Calculated properties

formula	symmetry	case	theory	remark	surface energy [J/m²]
Ta2MoGa	P4/mmm	(110) surface, 9.4 Å film	rMS-RPBEl	doubtful: it includes the strain energy of another functional's geometry	2.07
ThAsS(100) slab	P4/nmm	t_film = 9.9 Å	DFT-HSE06	doubtful: it includes the strain energy of another functional's geometry	1.04
VAgAl2	P4/mmm	(110) surface, 3.9 Å film	r2SCAN+D3(BJ)-ATM	-	1.71
TiCoAgAl	P4mm	(110) surface, 16.1 Å film	SOGGA	doubtful: it includes the strain energy of another functional's geometry	1.76
ordered MoGe0.5Si1.5(110) slab	P4mm	t_film = 6.8 Å	rev-vdW-DF2	doubtful: it includes the strain energy of another functional's geometry	2.31
Y-Zr compound YZr3	P63/mmc	(10-11)-oriented surface, t_film = 7.7 Å	WC	doubtful: it includes the strain energy of another functional's geometry	1.55
Cs2SbOF5	I4mm	(100) surface, 12.6 Å film	DFT-PBEsol	-	0.11
tantalum tungsten carbide Ta6WC7	C2/m	(001)-oriented surface, t_film = 13.9 Å	WC	doubtful: it includes the strain energy of another functional's geometry	2.68